formula; case; method; remark; result
clean monoclinic WO3(001); reaction MeOH → OMe* + H* (dissociative adsorption), slab model with a 1.08 nm² lateral cell; rev-vdW-DF2//r2SCAN+rVV10; "r2SCAN+rVV10 missed its lab check on barriers; the saddle may be that of another motion"; "ΔE‡ (from the adsorbed state) 1.15 eV; transition-state energy relative to the separated reactants -0.04 eV; reverse barrier 0.02 eV"
otherwise clean Si0.5Ge0.5(001)-2×1, strained to the lattice of Si (−2.0%); "reaction SH* → S* + H* (decomposition of an adsorbed fragment; the group's H moves to a surface Si atom that is two bonds from its site) at the two atoms of one dimer (Si-SH and Si-H), 2.36 nm² cell"; rev-vdW-DF2//r2SCAN+rVV10; "r2SCAN+rVV10 missed its lab check on barriers; one random arrangement of the alloy; the reference surface relaxed to a lower form"; "ΔE‡ 0.58 eV; reverse barrier 0.39 eV"
otherwise H-covered Si(111); reaction Si3H8(g) → SiH(SiH3)2* + H* (dissociative adsorption) at two neighbouring top atoms (bare Si and bare Si), 1.15 nm² cell; RPBE//r2SCAN+rVV10; "r2SCAN+rVV10 missed its lab check on barriers; a lower path may exist"; "ΔE‡ (from the adsorbed state) 0.15 eV; transition-state energy relative to the separated reactants 0.30 eV; reverse barrier 2.19 eV; max(E_j − E_i) over all states i and later states j of the reaction path 0.30 eV"
(01-12) surface of GaF3 with one extra GaF3 unit; ligand transfer F* + Si(CH3)4 → CH3* + SiF(CH3)3, which hands CH3 to the added Ga atom (originally bonded to 6 F), periodic surface cell, 2.01 nm² in area; RPBE//r2SCAN+rVV10; "r2SCAN+rVV10 missed its lab check on barriers; a higher saddle may lie on the way; a surface atom is also pulled from its site; the barrier may be largely the molecule's release from another site; the saddle covers only part of the step; the saddle may be that of another motion"; "barrier height measured from the adsorbed state 0.92 eV; transition-state energy relative to the separated reactants 1.07 eV; reverse barrier from the adsorbed products 2.46 eV"
SiO2(0001) (α-quartz, bare, siloxane termination); reaction N2H4 → NHNH2* + H* (dissociative adsorption), simulation box cross-sectional area: 1.44 nm2; RPBE//r2SCAN+rVV10; "r2SCAN+rVV10 missed its lab check on barriers; another bond may react more easily; may be largely strain; the saddle covers only part of the step; the saddle may be that of another motion"; "intrinsic activation energy (adsorbed state to transition state) 2.59 eV; transition-state energy relative to the separated reactants 2.87 eV"
α-AlF3 (11-20); ligand transfer F* + Hhfac → hfac* + HF, which hands hfac to a top Al atom (originally bonded to 5 F), periodic surface cell, 1.39 nm² in area; r2SCAN+rVV10; this method missed its lab check on barriers; "barrier height measured from the adsorbed state 1.34 eV; transition-state energy relative to the separated reactants -0.55 eV; reverse barrier from the adsorbed products 0.40 eV"
clean AlN(11-20); "reaction C3H8(g) → CH(CH3)2* + H* (dissociative adsorption; CH(CH3)2 goes to the Al atom and H to the N atom) at two bonded surface atoms (bare Al and bare N), 1.07 nm² cell"; RPBE//r2SCAN+rVV10; r2SCAN+rVV10 missed its lab check on barriers; "intrinsic activation energy (adsorbed state to transition state) 1.45 eV; transition-state energy relative to the separated reactants 1.65 eV; reverse barrier 1.43 eV; overall barrier E_b (biggest climb from any state to a downstream state in the energy diagram) 1.65 eV"
hydroxylated monoclinic HfO2(-111), with 2.3 terminal OH and 2.3 bridging OH per nm²; "reaction O-SiH(NMe2)2* + H2O → O-SiH(NMe2)(OH)* + HNMe2 (co-reactant's ligand exchange; following O-H* + SiH(NMe2)3 → O-SiH(NMe2)2* + HNMe2; the grafted Si is bonded to one O of the surface), 1.31 nm² cell"; r2SCAN+rVV10; "this method missed its lab check on barriers; a higher saddle may lie on the way; the barrier may be largely the molecule's release from another site"; "intrinsic activation energy (adsorbed state to transition state) 1.05 eV; transition-state energy relative to the separated reactants -0.37 eV"
non-crystalline TiSi2O6; reaction Ti-O + NH3 → Ti-NH2 + H-O of one molecule with one Ti-O bond, one bond chosen as representative, 1.79 Å long, coordination 5 O at the attacked Ti and 2 Ti at the leaving O, angle at that O 120°; r2SCAN on r2SCAN+rVV10 geometries; "barely checked against measurements; a learned potential made the glass; other bonds change too; probably about 0.2 eV too low, to judge by coupled cluster on molecules; the search is unsure in glasses with a metal; the attacked bond doesn't fully break; a higher saddle may lie on the way"; E_TS − E(lowest state of the molecule beside the bond) 1.66 eV
amorphous Ta2O5 with 4.7 OH per nm²; "reaction O-H* + O-AlCl2* → (O)2AlCl* + HCl (later ligand exchange; following O-H* + AlCl3 → O-AlCl2* + HCl; the grafted Al is bonded to one O and two OH of the surface), 1.27 nm² cell"; rev-vdW-DF2//r2SCAN+rVV10; "r2SCAN+rVV10 missed its lab check on barriers; one patch of a glass that a learned potential made"; "ΔE‡ 1.00 eV; reverse barrier from the adsorbed products 0.01 eV; energetic span of the reaction path, desorption included (largest rise from any state to a later one) 1.27 eV"
clean InSb(110); "reaction PH3(g) → PH2* + H* (dissociative adsorption; PH2 goes to the In atom and H to the Sb atom) at two bonded surface atoms (bare In and bare Sb), 1.80 nm² cell"; RPBE//r2SCAN+rVV10; r2SCAN+rVV10 missed its lab check on barriers; "ΔE‡ (from the adsorbed state) 1.47 eV; transition-state energy relative to the separated reactants 1.34 eV; reverse barrier 1.10 eV"
InGaZnO4 (amorphous, OH coverage 6.9 nm⁻²); reaction OH* + EtSH → SEt* + H2O (surface group's replacement), simulation box cross-sectional area: 1.16 nm2; HSE06-D3(BJ)//r2SCAN+rVV10; "not checked against measurements; one patch of a glass that a learned potential made"; "intrinsic activation energy (adsorbed state to transition state) 0.29 eV; transition-state energy relative to the separated reactants -0.47 eV; reverse barrier from the adsorbed products 0.40 eV"